First-principles data

According to r2SCAN+rVV10//rev-vdW-DF2, the reaction Ru(acac)* + O* → Ru(CH3C(O)CHC(CH2)O)* + OH* on Ru(10-15) (acac: acetylacetonate) (remark: this method puts whole depositions too far uphill) has a reaction energy with each species adsorbed separately of -0.35 eV.

According to ωB97X-D3(BJ), gaseous RhClBr2 (name: dibromochlororhodium) (remark: a ground state's spin is unsure) has a Rh–Cl interatomic distance of 2.158 angstrom, a rhodium–bromine distance (centre to ligand) of 2.288 angstrom, an angle Br-Rh-Br of 100 degrees and a θ_Br-Rh-Cl of 103 degrees.

At the dielectric-dependent range-separated hybrid r2SCAN level, Te substituting for S in free-standing monolayer 1T-ZrS₂ shows an equilibrium charge state at midgap of 0.00 e, a most positive thermodynamically stable charge of 2 e and a q_min (stable charge states) of 0.00 e.

According to r2SCAN + one-dimensional multiphonon theory with HSE06 coupling, Mg_Si in alpha-quartz SiO₂ (total magnetic moment 0 μB for q = 0 and 1 μB for q = -1) (remark: it has rearranged away from the named sites; the spin is unsure; a lower electronic state was found; one vibration describes it poorly; near or past the s-wave limit, so it only shows fast capture; such values missed their lab check badly, and real capture can be far faster) has a direct multiphonon hole capture cross-section at 300 K, charge state -1 of 5.9e-12 cm².

At the HISS level, Ti_Hf in HfO₂ (space group Pca2₁) (total magnetic moment 0 μB for q = 0 and 1 μB for q = -1) (remark: this method missed its lab check) shows a (0/-) defect level above the top of the valence band of 3.90 eV and a (0/-) defect level below the bottom of the conduction band of 3.06 eV.

At the r2SCAN with HSE06 band edges level, C_In in bixbyite In₂O₃ (space group Ia3̄) (24d Wyckoff site, 6 O neighbors at an average of 2.19 Å, most favourable growth conditions, Δμ_C = 0 eV and Δμ_In = -1.57 eV relative to the elemental phases) (remark: not checked against measurements) shows a formation energy in the +1 charge state with the Fermi level at the valence band maximum of -0.19 eV and a defect formation enthalpy with the Fermi energy at midgap of 1.11 eV.

According to detailed balance with unit sticking on optB88-vdW//rev-vdW-DF2, SiH2F2 adsorbed on W(110) (remark: the same calculation in rev-vdW-DF2 missed its lab check on binding energies) has a log10(k_des/s⁻¹) at 200 °C of -5.6, a log10(k_des/s⁻¹) at 300 °C of -1.8 and a log10(k_des/s⁻¹) at 400 °C of 0.9.

According to r2SCAN + T-matrix and Boltzmann transport, Hᵢ in cubic BAs (space group F4̄3m) (charge -1, defect conc. 1E20 cm-3, w/o free-carrier scattering) (remark: this method missed its lab check on dopants that give free carriers) has a phonon thermal conductivity degradation (T = 300 K) of 86 % and a thermal resistivity increment ΔW (300 K) of 4.4 m K/kW.

At the r2SCAN-D4/SMD//B3LYP-D4 level, acid hydrolysis of the Si–N bond in the SiCN cluster model Si(NH₂)₃-NHSi(CH₃)₃ by aqueous H₃O⁺ (3 additional explicit H₂O, etchant at 1 mol L⁻¹, associative reaction path) (remark: this method missed its lab check; the change with temperature is unreliable; probably overstates the barrier, as another protonated group would leave first; ωB97M-V's Si-N barriers are far below those from measured etch rates) shows a common logarithm of the transition-state theory (TST) rate per bond per second in 1 molar etchant at 80 °C of 5.8 and a common logarithm of the transition-state theory (TST) rate per bond per second in 1 molar etchant at 160 °C of 6.9.

According to r2SCAN+rVV10, one Xe atom in organosilicate glass (SiCOH) with CH3/Si = 2/3 (Si₂₇C₁₈O₄₅H₅₄ model) (at the migration bottleneck of one glass model, centred 1.74 Å from the nearest atom before gas insertion, tightest contact 2.88 Å from guest Xe to host H) (remark: the glass is a bond-switching model; the top is approximate, as no saddle converged) has a diffusion jump length λ of 3.1 angstrom, a max net atomic shift over the hop (glass atoms only) of 1.9 angstrom, a single-hop migration barrier from the shallower site (coarser settings) of 0.01 eV and an E_m of that single hop from its lower-energy site (coarser settings) of 0.39 eV.

According to r2SCAN-D4//ωB97X-D3(BJ), the gas-phase dissociative electron attachment e⁻ + Si(allyl)(OMe)3 → Si(OMe)3 + allyl⁻ (remark: not checked against measurements) has a 0 K thermochemical threshold energy of 2.70 eV.

At the LAK on r2SCAN geometries level, InGaZnO₄ in the R3m structure with 11.1% Nb occupancy of the Ga positions (dopant density 1.4×10²¹ cm⁻³) (non-SOC calculation, crystal with distinct Ga and Zn layers, ordered array of charge-neutral dopants, local symmetry C_s, undoped lattice constants from r2SCAN) (remark: not checked against measurements; another form is close in energy, and other methods may prefer it) shows a Nb character at the bottom of the conduction band of 1.0 % and a conduction band edge spin splitting (minority minus majority) of 0.016 eV.

At the r2SCAN meta-GGA level, an O atom (bonded to 2 In and 1 Ga; 2.50 Å from the defect) at an O vacancy holding one H (charge -1; as H on metal; the missing O was bonded to 3 In and 1 Ga; nearest metals In at 1.6 Å, In at 1.7 Å, In at 2.5 Å, In at 3.3 Å and In at 3.4 Å) in amorphous In-Ga-Zn oxide (In:Ga:Zn = 4:1:1) (remark: not checked against measurements; a learned potential made the glass; it may ionize in a larger cell; metals trap two of the electrons, and in HSE06 such forms are almost never as stable as charge +1; without the cell's charged background, about 0.2 eV higher per unit of positive charge; with the core hole its sign may differ) shows an initial-state oxygen 1s core-electron binding energy minus its mean value in the film without defects of -0.29 eV and an O 1s binding energy shift in the initial-state approximation, relative to the same atom without the defect of -0.18 eV.

At the ωB97M-V//r2SCAN+rVV10 level, Ru(acac)3 adsorbed on amorphous Si3N4 with 4.3 NH2 and 4.3 NH per nm² (molecular adsorbate, areal density 0.43 nm⁻²) (remark: not checked against measurements; one small patch, and a learned potential made the glass; the surface is metastable, as it has a lower form) shows an E_ad (negative values indicate attraction to the surface) of -1.30 eV.

According to rev-vdW-DF2//r2SCAN+rVV10, the reaction N(g) → N(surface) on N/Mo(110) with 1.2 N atoms nm⁻² adsorbed on the originally clean surface (0.84 nm² slab cell) (remark: r2SCAN+rVV10 missed its lab check) has a mean ΔE_rxn from zero up to this coverage of -6.85 eV.

At the ωB97M-V//ωB97X-D3(BJ) level, the gas-phase dissociative electron attachment e⁻ + nPrCOOH → nPr⁻ + HOCO (parent molecule: butyric acid) (remark: not checked against measurements) shows a 0 K thermochemical threshold energy of 4.12 eV.

At the r2SCAN+rVV10 level, the reaction OH* + FC6H4NH2 → C6H5FN* + H2O on amorphous Al₂O₃ with 7.2 OH/nm² (in-plane cell area 1.11 nm²) (remark: not checked against measurements; one patch of a glass that a learned potential made; the slab has a lower form) shows an energy change of reaction from isolated reactants to adsorbed products of -0.31 eV, a net reaction energy with reactants and products at infinite separation of 0.20 eV, an E(separated products) − E(separated reactants), with the surface annealed of -0.02 eV and an energy of desorption of the volatile product of 0.51 eV.

According to HSE06 hybrid DFT, v_N in h-BN (space group P6₃/mmc) (at the measured lattice, charge 0, spin 1/2, about Cs symmetry, nucleus: N with 3 B at 1.44 to 1.46 Å, 1.44 Å from the atom with the most spin, mean of 2 alike) has a ¹⁴N Fermi contact hyperfine constant of 5.34 MHz, a dipolar hyperfine coupling T of ¹⁴N (A∥ = A_iso + 2T) of 0.84 MHz, a ¹⁴N nuclear quadrupole coupling constant of 0.58 MHz, a η_Q of 0.86, a net unpaired spin inside the atomic Voronoi polyhedron of 0.010 electrons and a N_s↑ − N_s↓ in the atom's PAW sphere of 0.002 electrons.

At the r2SCAN + spin-orbit coupling level, AlHf₃N (space group Cmcm) (DFT-r2SCAN optimised structure, a_0 < c_0 < b_0) shows an areal ballistic conductance for transport normal to the (001) plane of 0.385 ×10¹⁵ S/m², an areal ballistic conductance for transport normal to the (100) plane of 0.727 ×10¹⁵ S/m², an areal ballistic conductance for transport normal to the (010) plane of 0.207 ×10¹⁵ S/m², an areal ballistic conductance for transport normal to the (110) plane of 0.700 ×10¹⁵ S/m², an areal ballistic conductance for transport normal to the (101) plane of 0.692 ×10¹⁵ S/m² and an areal ballistic conductance for transport normal to the (011) plane of 0.336 ×10¹⁵ S/m².

According to RPBE//r2SCAN+rVV10, the reaction H(g) → H(surface) on initially bare NiSi(010), in the setting Pnma, whose b is the shortest axis, after adsorbing 10.6 H per nm² (1.13 nm² cell) (remark: not checked against measurements; a rebuilt layer, which a real surface needn't reach; the starting surface has a lower form) has a mean ΔE_rxn from zero up to this coverage of -2.48 eV.

According to LAK on r2SCAN geometries, an O atom (neighbours Zn at 2.04 Å (which has 4 O), In at 2.17 Å (5 O), In at 2.24 Å (5 O), In at 2.26 Å (5 O); 2.33 Å from the defect) at interstitial H (charge 0; as H on metal; nearest metals In at 2.0 Å, In at 2.2 Å, Ga at 2.3 Å, In at 2.5 Å and In at 3.3 Å) in amorphous 4:2:3 indium-gallium-zinc oxide (remark: a learned potential made the glass; this form is never the stable one in HSE06) has a N_s↑ − N_s↓ in the atom's PAW sphere of 0.004 electrons and an α minus β p-electron population in the atom's PAW sphere of 0.093 electrons.

At the ωB97M-V without VV10//ωB97X-D3(BJ) level, gaseous WF5(NHtBu) (name: (tert-butylamido)pentafluorotungsten) (remark: not checked against measurements) shows a mean electronic polarisability at zero frequency of 15.9 Å3.

At the DD-PBE0 level, a peroxide defect (q = +2) formed by hole self-trapping in amorphous Ga-Zn oxide with Ga:Zn = 5:1 (on atoms within a few Å of an O site at the top of the valence band, originally bonded to Ga at 1.90 Å, Ga at 1.90 Å, Zn at 2.07 Å, Ga at 2.29 Å) (remark: a learned potential made the glass; not checked against measurements, and a related check on crystals missed; one site in one model) shows a (2+/0) defect level below the bottom of the conduction band of 2.99 eV and a (2+/0) defect level above the top of the valence band of 1.82 eV.

According to PBEsol + non-self-consistent spin-orbit coupling on rescaled r2SCAN geometries, TaN (space group P6̄m2) (remark: not checked against measurements) has an area-normalized bulk ballistic conductance G_bal/A along [12̄10] at 300 K of 0.0190 ×10¹⁵ S/m².

At the HSE06 on r2SCAN+rVV10 geometries level, wurtzite AlN doped with 41.7% Er on the cation sites (cell relaxed to zero stress, single Al₂₈Er₂₀N₄₈ SQS, all units switched together via the layered hexagonal phase) (remark: not checked against measurements) shows a ferroelectric switching barrier of 154.1 meV per formula unit.

At the optB88-vdW//rev-vdW-DF2 level, SiH₃CH₃ on the Si-terminated PtSi(011) surface (axes b < a < c) (remark: the same calculation in rev-vdW-DF2 missed its lab check on binding energies) shows a Gibbs adsorption energy within the harmonic approximation at 200 °C and 10 Pa of 0.66 eV, a Gibbs adsorption energy within the harmonic approximation at 300 °C and 10 Pa of 0.87 eV and a Gibbs adsorption energy within the harmonic approximation at 400 °C and 10 Pa of 1.07 eV.

According to CCSD(T)//ωB97X-D3(BJ), the gas-phase dissociative electron attachment e⁻ + GaMe2Cl → GaMeCl + CH3⁻ (remark: not checked against measurements) has a 0 K thermochemical threshold energy of 3.18 eV.

According to HSE06 hybrid DFT, oxygen interstitial close to the amorphous Al₂O₃/amorphous InGaZnO₄ interface (host a-InGaZnO₄, depth from interface 1: 0.5 Å, bonded neighbors: 1 O at q = +2, 2 Ga and 1 Zn at q = -2) (remark: one site in one model; this method missed its lab check) has a (+1/0) charge transition level above the a-Al₂O₃ VBM of 0.91 eV and an energy from the +1/0 transition level up to the amorphous Al₂O₃ CBM of 4.53 eV.

At the LAK on r2SCAN geometries level, a Ga atom (bonded to 4 O; 3.11 Å from the defect) at an O vacancy (charge +2; the missing O was bonded to 4 Zn; nearest metals Zn at 2.2 Å, Zn at 2.6 Å, Zn at 3.0 Å, Ga at 3.1 Å and Zn at 3.2 Å) in amorphous GaZnO_x (Ga/Zn = 1/2) (remark: such values missed their lab check; a learned potential made the glass) shows a C_Q(⁷¹Ga) of 18.4 MHz.

According to PBEsol on r2SCAN geometries, Ge interstitial in hydrogenated amorphous silicon nitride (a-SiN:H, 20 at.% H) (total charge +1, E_F halfway between the band edges, sample mean over cells with the metal at each cell's lowest-energy site) (remark: not checked against measurements; the glass is a bond-switching model; the guest binds to a flaw of the glass in some cells) has a solution energy with bulk germanium as the reference state of 2.41 eV and a solution energy relative to an isolated Ge atom of -1.74 eV.

At the r2SCAN + T-matrix and Boltzmann transport level, Mgᵢ in 3C-SiC (space group F4̄3m) (charge +2, defect conc. 1E20 cm-3, w/o free-carrier scattering) (remark: this method missed its lab check on dopants that give free carriers; the defect's scattering is probably a little low) shows an average rate of phonon scattering by defects at 2 THz from bond-stiffness changes alone of 0.094 ns⁻¹, an average rate of phonon scattering by defects at 3 THz from bond-stiffness changes alone of 0.54 ns⁻¹, an average rate of phonon scattering by defects at 4 THz from bond-stiffness changes alone of 2.0 ns⁻¹, an average rate of phonon scattering by defects at 6 THz from bond-stiffness changes alone of 12 ns⁻¹, an average rate of phonon scattering by defects at 8 THz from bond-stiffness changes alone of 68 ns⁻¹ and an average rate of phonon scattering by defects at 12 THz from bond-stiffness changes alone of 200 ns⁻¹.

At the r2SCAN with HSE06 band edges level, Fe_Ga in GaInZnO₄ (space group R3m) (atoms exchanged with reservoirs of the pure elements) (remark: not checked against measurements) shows a defect formation enthalpy with the Fermi energy at midgap of 1.23 eV and a thermodynamically stable charge state at E_F = E_VBM + E_g/2 of 0.00 e.